compound; space group; case; method; remark; magnetic moment [μB/atom]
Al3Fe4Mn; P4/mmm, no. 123; uniaxially strained by -2% along [001]; DFT (LDA); doubtful; 0.09